Calculated properties

non-crystalline In–Ga–Zn oxide with [In]:[Ga]:[Zn] = 5:1:6, O atom (bonded to 2 In, 1 Ga and 1 Zn; 2.64 Å from the defect) at an O vacancy holding one H (charge -1; as H on metal; the missing O was bonded to 1 In, 1 Ga and 2 Zn; nearest metals Zn at 2.0 Å, In at 2.1 Å, Zn at 2.3 Å, Ga at 2.4 Å and Zn at 2.9 Å) | DFT (r2SCAN) (remark: such values missed their lab check; a learned potential made the glass; it may ionize in a larger cell; metals trap two of the electrons, and in HSE06 such forms are almost never as stable as charge +1) | quadrupole coupling C_Q of ¹⁷O: 3.19 MHz | field-gradient asymmetry η: 0.85
initially bare Si0.5Ge0.5(100), with buckled dimers (p(2×2)), after adsorbing 1.6 HCl per nm², 1.23 nm² supercell | r2SCAN+rVV10 (remark: one random arrangement of the alloy; this method missed its lab check on level shifts) | shift of the vacuum level from the unmodified surface (against the potential deep in the slab): 0.26 eV
beta-trisilicon tetranitride (P6₃/m), point defect S_N, isotropic average, 1 × 10²⁰ cm⁻³ defects of charge +1 at the N(2c) site on the C_3 axis, excluding scattering by free carriers | HSE06 (partly with r2SCAN force constants) + T-matrix and Boltzmann transport (remark: the same calculation in r2SCAN missed its lab check on dopants that give free carriers; the defect's scattering is probably a little low; this method makes the pure crystal's conductivity far too high) | added thermal resistivity at 300 K: 3.2 m K/kW
TiN(111) covered by a complete O layer continuing the N sublattice, with H on one third of the O atoms, reaction O-H* + MoCl5 → O-MoCl4* + HCl, surface cell area 0.93 nm² | rev-vdW-DF2//r2SCAN+rVV10 (remark: r2SCAN+rVV10 missed its lab check on barriers; includes a rearrangement of the surface; the saddle may be that of another motion) | activation barrier (from the adsorbed state): 0.77 eV
one additional O atom incorporated in an amorphous Ta₅₀Si₂₀N₃₀ matrix, in the deepest energy well of each simulation box, averaged over boxes | DFT (r2SCAN) (remark: a learned potential made the glass) | distance from O to the nearest host atom: 2.02 Å | coordination number of O: 4
amorphous Al₂O₃ with 7.2 OH/nm², reaction [C6H13S]* + MoO2Cl2 → Cl* + [C6H13S]MoO2Cl at a full inhibitor layer of hexanethiol (bound by HexSH + OH* → C6H13S* + H2O; 4.5 per nm²), less one molecule per cell,, surface cell area 1.11 nm² | r2SCAN+rVV10 (remark: not checked against measurements; from a constrained structure, not a true saddle; one patch of a glass that a learned potential made; the products lie above the transition state; the slab has a lower form; the top may be a constrained point on the way into the layer) | transition-state energy (relative to the separated reactants): 0.02 eV
wurtzite aluminium nitride (P6₃mc), (Hᵢ–Nᵢ) defect complex, charge -2, Cs symmetry, local vibrational mode: the highest of 4 | DFT (r2SCAN) | isotope shift of the harmonic wavenumber (D in place of the defect's H): -514.9 cm-1 | harmonic H/D wavenumber ratio (D in place of the defect's H): 1.397
non-polar orthorhombic Hf₀.₅Zr₀.₅O₂ (space group Pbcn) doped with 6.25 cat.% Ce, in-plane cell vectors of the polar phase's (001) plane scaled by -3% biaxial strain, own orientation of lowest energy, one special quasi-random Hf₁₅Zr₁₅Ce₂O₆₄ cell | r2SCAN+rVV10 | mean Bader charge of Ce: 2.43 e | mean Bader charge of Hf: 2.73 e | mean Bader charge of Zr: 2.69 e | mean Bader charge of O: -1.35 e
gas-phase dissociative electron attachment e⁻ + Rh(C5Me5)(C2H4) → Rh(C2H4)⁻ + C5Me5 | PBE0-D3(BJ)//ωB97X-D3(BJ) (remark: not checked against measurements) | thermochemical threshold energy at 0 K: 2.67 eV
gaseous IrI(CO), name: carbonyliodoiridium | ωB97M-V//ωB97X-D3(BJ) (remark: not checked against measurements; probably a little low, as the bonds to iodine come out too short) | anion vertical detachment energy: 3.37 eV
gas-phase reaction PtCl2(PMe3)2 → PtCl2(PMe3) + PMe3 | r2SCAN-D4//PBE0-D3(BJ) (remark: not checked against measurements) | bond dissociation enthalpy at 298 K: 204.2 kJ/mol
dissociation of GeI₄ into GeI₃ and I in the gas phase | r2SCAN-D4//ωB97X-D3(BJ) (remark: not checked against measurements) | bond dissociation energy at 0 K: 2.17 eV
clean Ru(0001) surface, reaction [CO2]H* + RuO4 → [CO2]ORuO2(OH)* at a full inhibitor layer of HCOOH (bound by HCOOH → CHO2* + ½ H2; 7.6 per nm²), 1.57 nm² surface unit cell, gas-phase pressure of 10 Pa | transition-state theory on optB88-vdW//r2SCAN+rVV10 (remark: not checked against measurements; with estimated vibrations) | Arrhenius activation energy of the reaction from the adsorbed state (250 °C): 1.13 eV | log10 of the rate constant of the reaction from the adsorbed state in s⁻¹ (250 °C): 2.3 | log10 of the reverse rate constant in s⁻¹ (250 °C): -4.0 | log10 of the reaction probability per collision (250 °C): -3.5
TaSi₂ (tantalum disilicide) (P6₄22), (112̄1)-oriented surface, outer planes as cut: Si/TaSi/Si/TaSi at depths of 0.0/0.1/1.5/1.6 Å | rev-vdW-DF2 (remark: not checked against measurements) | work function: 4.58 eV [measured: TaSi2 (P6222): work function = 4.71 eV (298 K)]
Pd_Ni in NiSi(111) (Ni/Si-terminated, site depth 0.5 Å), b < a < c setting | RPBE on rescaled rev-vdW-DF2 geometries (remark: the same calculation in rev-vdW-DF2 missed its lab check on pure metals) | substitution energy (Pd taken from solid Pd, Ni returned to ferromagnetic solid Ni): -0.20 eV | segregation energy (from the like site 4.0 Å deep, negative if this site is favored): -0.40 eV
beta-gallium sesquioxide (C2/m), point defect Br_O, global-minimum configuration found for each charge state | DFT (r2SCAN) (remark: not checked against measurements) | lowest principal value of the elastic dipole (positive if it expands the crystal) (charge +1, Fermi level at the valence band top): 12.7 eV | middle principal value of the elastic dipole (positive if it expands the crystal) (charge +1, Fermi level at the valence band top): 14.5 eV | highest principal value of the elastic dipole (positive if it expands the crystal) (charge +1, Fermi level at the valence band top): 20.1 eV
BO adsorbed on Si-terminated t-MoSi₂(112) | RPBE//rev-vdW-DF2 (remark: the same calculation in rev-vdW-DF2 missed its lab check) | formation energy (against BH3(g), H2O(g) and H2(g)): -1.16 eV
cubic gallium monoarsenide, point defect B_Ga, with 1 × 10²⁰ cm⁻³ of charge-neutral defects | r2SCAN + T-matrix and Boltzmann transport (remark: this method missed its lab check) | mean phonon-defect scattering rate (0.5 THz): 0.016 ns⁻¹ | mean phonon-defect scattering rate (1 THz): 0.30 ns⁻¹ | mean phonon-defect scattering rate (1.5 THz): 2.3 ns⁻¹ | mean phonon-defect scattering rate (2 THz): 16 ns⁻¹ | mean phonon-defect scattering rate (3 THz): 71 ns⁻¹ | mean phonon-defect scattering rate (4 THz): 76 ns⁻¹
bare RuAl(110), C atom (in C2H6Si; bonded to 3 H and Si; one of 2 alike) of reacted SiMe2Cl2 (split into C2H6Si (on Ru) and 2 × Cl (on Al and Ru)), coverage 1.00 per nm² | PBEsol ΔSCF on r2SCAN+rVV10 geometries (remark: its lab check passed, but had no case like this; other products may be lower) | core-level C 1s binding energy (from the Fermi level, calibrated to one measured line): 283.51 eV
Ir(111)-(2×2) with 0.25 ML of O in fcc sites, F atom (bonded to N; one of 3 alike) of intact adsorbed NF3, at a coverage of 0.98/nm² | r2SCAN ΔSCF on r2SCAN+rVV10 geometries (remark: its lab check passed, but had no case like this; at best metastable, as a reacted form is lower) | core-level F 1s binding energy (from the Fermi level, calibrated to one measured line): 685.88 eV
α-SiO₂(0001) (quartz, bare siloxane termination + 7.0 adsorbed HCl per nm²), removal of one surface atom as SiCl4(g), 1.44 nm² supercell | r2SCAN+rVV10 (remark: not checked against measurements; a rebuilt layer, which a real surface needn't reach; an upper bound) | removal energy (at the easiest site found, with any ligands taken from the surface): 2.82 eV
AsH(g) + e⁻ → As(g) + H⁻(g) | PBE0-D3(BJ)//ωB97X-D3(BJ) (remark: not checked against measurements) | thermochemical threshold energy at 0 K: 2.15 eV
WC (tungsten monocarbide) (P6̄m2), point defect Cu_C, rich conditions defined by equilibrium with the elemental solids or by vacancy formation energies falling to zero, other intermetallic or compound phases disregarded | DFT (r2SCAN) (remark: not checked against measurements) | solution energy (W-rich, Cu from bulk Cu): 6.10 eV | solution energy (C-rich, Cu from bulk Cu): 6.56 eV
gaseous SbO(OH)2⁻, singlet, anion of: dihydroxooxoantimony | ωB97X-D3(BJ) | shortest Sb-O distance (center to ligand): 1.842 Å | longest Sb-O distance (center to ligand): 2.014 Å | smallest O-Sb-O angle: 97 degrees | largest O-Sb-O angle: 98 degrees
monoclinic (P21/c) HfO2 with Ba on 3.12% of the cation sites and compensating vacancies on 1.56% of the O sites, clamped to the polar phase's (111) plane at 0% biaxial strain, in its own lowest orientation, one quasi-random Hf31BaO63 cell | DFT (LDA) (remark: not checked against measurements; the monoclinic phase is strongly distorted) | energy relative to the polar Pca21 film: 65.8 meV per formula unit
a 4-layer stack of BN in Ab Bc Ab Bc stacking, sites lettered from the bottom, anions in capitals | rev-vdW-DF2 with spin-orbit coupling (remark: not checked against measurements) | theoretical band gap: 4.31 eV
clean W(110) surface, reaction HfCp(NMe2)3 → C11H22HfN3* + H* (by C-H scission; HfCp(NMe2)3 = (cyclopentadienyl)tris(dimethylamido)hafnium) at a full inhibitor layer of ethanol (bound by EtOH → C2H5O* + ½ H2; 6.7 per nm²), less one molecule per cell,, 1.48 nm² surface unit cell, gas-phase pressure of 10 Pa | transition-state theory on optB88-vdW//r2SCAN+rVV10 (remark: not checked against measurements; a product has no bond to the surface, and might desorb; the inhibitors move aside, over an unknown barrier; the reference layer relaxed to a lower form; with estimated vibrations) | log10 of the reverse rate constant in s⁻¹ (250 °C): 1.9
chlorinated m-HfO₂(1̄11) with 9.2 Cl/nm², reaction Hf* + 4 Cl* + H(Me2amd)(g) → Hf vacancy + HfCl3(Me2amd)(g) + HCl(g) (Me2amd = N,N'-dimethylacetamidinate) at a top Hf atom (originally bonded to 4 O and 3 Cl), 1.31 nm² supercell | r2SCAN+rVV10 (remark: this method missed its lab check on which materials etch; includes the strain of a crowded layer; may include a rearrangement of the surface) | overall reaction energy per atom removed: 1.45 eV
wurtzite zinc monoxide (P6₃mc), point defect Ta_Zn, +3 charge state, 1 × 10²⁰ defects per cm³, excluding scattering by free carriers, isotropic average | PBEsol (partly with r2SCAN force constants) + T-matrix and Boltzmann transport (remark: the same calculation in r2SCAN missed its lab check on dopants that give free carriers) | lattice thermal conductivity at 300 K (with only the defect's mass change): 30.7 W/(m K)
amorphous InGaZnO4 of low density (5.24 g/cm³), O atom (bonded to 2 Ga and 1 Zn; 3.64 Å from the defect) at interstitial H (charge +1; as a hydroxyl; nearest metals Ga at 2.5 Å, Zn at 2.5 Å, Zn at 2.9 Å, In at 3.1 Å and In at 3.4 Å) | HSE06 on r2SCAN geometries (remark: such values missed their lab check; a learned potential made the glass) | quadrupole coupling C_Q of ¹⁷O: 3.75 MHz
HfCl₄/Si(100)-(2×1)-F (one F bonded to each dimer atom), adsorbed without dissociation, 0.85/nm² | RPA@PBEsol//r2SCAN+rVV10 (remark: not checked against measurements; at best metastable, as a reacted form is lower in r2SCAN+rVV10) | adsorption energy (negative if bound): -0.44 eV
ordered PbZr₀.₅Ti₀.₅O₃ (R3m), point defect Siᵢ, under the most favourable growth conditions for the dopant, Δμ_Si = -4.39 eV relative to the elemental phase | r2SCAN with HSE06 band edges (remark: a lower state may be missing; not checked against measurements) | formation energy with Fermi level at valence band top (charge +4): -4.89 eV | formation energy with Fermi level at valence band top (charge +3): -1.67 eV | formation energy with Fermi level at valence band top (charge +2): 1.06 eV | formation energy with Fermi level in mid gap: 2.87 eV